Computed values

Experiment gives CuGaSe2 (I-42d) at ambient pressure a band gap of 1.68 eV (bulk). With rev-vdW-DF2, we obtain for chalcopyrite CuGaSe2 (space group I-42d) (at 2 GPa) a theoretical band gap of 0.24 eV.

With PBEsol, we obtain for KPtO6I (space group P312, no. 149) (+0.75% biaxial strain in the (11-20) plane) a theoretical band gap of 1.96 eV.

Calculations on IrCoSi2 (space group Pmn21) (on the lattice of IrPdSi2) with HISS yield a theoretical band gap of 0.00 eV.

Experiment gives PbBr2 (Pnma) a band gap of 4.23 eV (from exciton spectrum). With r2SCAN, we obtain for PbBr2 (space group Fm-3m) a theoretical band gap of 3.14 eV.